First-principles data

Crystal & Symmetry & Method & Calculated Eg [eV] \\
\hline
Hf₂Ni₄ZnAl & P3̄m1 & M06-SX & 0.00 \\